Calculated properties

compound & symmetry & case & method & remark & γ$_{surf}$ [J/m2] \\
\hline
orthorhombic KScRu$_{2}$O$_{6}$ & Imm2, #44 & (100)-oriented surface, d$_{slab}$ = 5.6 Å & DFT (r2SCAN) & - & 0.9 \\
cubic HfAuCuZn & F$\bar{4}$3m, #216 & (110)-oriented surface, d$_{slab}$ = 6.7 Å & PET-OMat-S (machine-learned potential) & - & 1.4 \\
monoclinic UPb$_{2}$TeO$_{8}$ & P2$_{1}$/c, #14 & (001)-oriented surface, d$_{slab}$ = 4.0 Å & hybrid DFT (HSE06) & - & 0.6 \\
trigonal Ni$_{2}$AgIn$_{2}$ & P3m1, #156 & (11$\bar{2}$0)-oriented surface, d$_{slab}$ = 6.4 Å & DFT (PBEsol) & - & 1.2 \\
SrHN & Pnma & (010) surface, 7.8 Å film & DFT (r2SCAN) & - & 0.7 \\
orthorhombic HgZnTe$_{2}$ & Pna2$_{1}$, #33 & (100)-oriented surface, d$_{slab}$ = 11.5 Å & rMS-RPBEl & doubtful: it includes the strain energy of another functional's geometry & 0.1 \\
orthorhombic YMoN$_{3}$ & Ama2, #40 & (100)-oriented surface, d$_{slab}$ = 7.4 Å & r2SCAN+SOC & doubtful: it includes the strain energy of another functional's geometry & 1.3 \\
tetragonal Fe$_{8}$Si & I4/mmm, #139 & (101)-oriented surface, d$_{slab}$ = 9.3 Å & DFT (r2SCAN) & doubtful: it includes the strain energy of another functional's geometry & 0.7 \\
hexagonal TiAuAl & P$\bar{6}$m2, #187 & (11$\bar{2}$0)-oriented surface, d$_{slab}$ = 10.9 Å & hybrid DFT (HSE06) & doubtful: it includes the strain energy of another functional's geometry & 1.8 \\
CsCl-type CaPd & Pm-3m & (110) surface, 12.3 Å film & PET-OMat-S (machine-learned potential) & - & 0.7 \\
tetragonal Y$_{2}$Pd$_{2}$In & P4/mbm, #127 & (100)-oriented surface, d$_{slab}$ = 3.8 Å & DFT (PBEsol) & - & 1.4 \\
rhombohedral RuNi$_{2}$Cu & R3m, #160 & (11$\bar{2}$0)-oriented surface, d$_{slab}$ = 7.7 Å & PET-OMat-S (machine-learned potential) & - & 2.2 \\
CrB-type MoB & - & (100)-oriented surface, d$_{slab}$ = 7.8 Å & DFT (PBEsol) & - & 4.1 \\
trigonal Y$_{3}$PdAg$_{2}$ & P$\bar{3}$m1, #164 & (11$\bar{2}$0)-oriented surface, d$_{slab}$ = 7.5 Å & r2SCAN+SOC & doubtful: it includes the strain energy of another functional's geometry & 1.1 \\
orthorhombic Ba$_{3}$Pb$_{5}$ & Cmcm, #63 & (100)-oriented surface, d$_{slab}$ = 11.1 Å & PET-OMat-S (machine-learned potential) & - & 0.4 \\
tetragonal LaPdCuSn$_{2}$ & P4/nmm, #129 & (100)-oriented surface, d$_{slab}$ = 9.0 Å & MACE-MPA-0 (machine-learned potential) & - & 0.9 \\